| Compound | Space group | Case | Theory | Remark | Surface energy γ [J/m^2] |
|---|---|---|---|---|---|
| W7Cr6 | R-3m | (10-11) surface, 12.4 Å film | GGA-PBEsol | - | 3.6 |
| Ca2TeCl2 | P-3m1 | (11-20) surface, 9.0 Å film | SCAN | doubtful: it includes the strain energy of another functional's geometry | 0.5 |
| WN2 | P6422 | (10-11) surface, 15.8 Å film | r²SCAN | - | 1.7 |
| U2Ni2Sn | P4/mbm | (100) surface, 10.0 Å film | PET-OMat-S (machine-learned potential) | - | 1.5 |
| tetragonal BaZnGe3 | I4mm | (100) slab, film 4.7 angstroms in thickness | GGA-PBEsol | - | 0.6 |
| LaAgO | P4/nmm | (100) surface, 12.0 Å film | MS0 | doubtful: it includes the strain energy of another functional's geometry | 0.6 |
| Ti3AsSe3 | P63/m | (10-10) surface, 8.5 Å film | HSEsol | doubtful: it includes the strain energy of another functional's geometry | 1.0 |
| ScAlGe | C2/m | (100) surface, 4.1 Å film | HSE12+SOC | doubtful: it includes the strain energy of another functional's geometry | 1.1 |